| Crystal | Symmetry | System | Functional | Remark | Substitution energy [eV] |
|---|---|---|---|---|---|
| Cd3SnS4 | P4/mmm | Se substitutional on S (next to 5 Cd and 1 Sn), on 1 of 16 sublattice sites | PET-OMAD-S (machine-learned potential) | - | 0.15 |
| Mg2Cu3Zn | P63/mmc | Au substitutional on Zn, on 1 of 6 sublattice sites | hybrid DFT (HSE06) | - | -0.18 |
| Ba2SiSe4 | P21/m | Sn substituting for Si, 1 in 4 | r2SCAN+rVV10 | - | 0.85 |
| ordered In0.75Al0.25As | I-42m | Te substitutional on As, on 1 of 16 sublattice sites | DFT (r2SCAN) | - | 0.88 |
| Cd3Zn5S2Te6 | Cm | Ga substitutional on Cd (next to 1 S and 3 Te), on 1 of 6 sublattice sites | DFT-PBEsol | - | 0.66 |
| Ti2Sn2S5Se3 | Cm | As substitutional on S (site 3 of 4), on 1 of 10 sublattice sites | PET-OMat-S (machine-learned potential) | - | 1.04 |
| CsSiTe3 | Cc | Bi substitutional on Te (site 2 of 6), on 1 of 24 sublattice sites | hybrid DFT (HSE06) | - | 0.78 |
| ordered Ta0.5Nb0.5W2 | P-3m1 | Ti substitutional on Ta, on 1 of 6 sublattice sites | BEEF-vdW | - | 0.07 |
| Heusler MnCo2Si | Fm-3m | As substituting for Mn, 1 in 8 | AM05 | doubtful: it includes the strain energy of another functional's geometry | 1.06 |
| L12 Pt3Ag | Pm-3m | Mo substitutional on Pt, on 1 of 24 sublattice sites | MACE-MPA-0 (machine-learned potential) | - | -0.54 |
| D019 MoIr3 | - | Ti substitutional on Ir, on 1 of 18 sublattice sites | DFT (r2SCAN) | - | -0.78 |
| ZrPdAs | P31m | Hf substitutional on Zr, on 1 of 9 sublattice sites | PET-OMat-S (machine-learned potential) | - | 0.39 |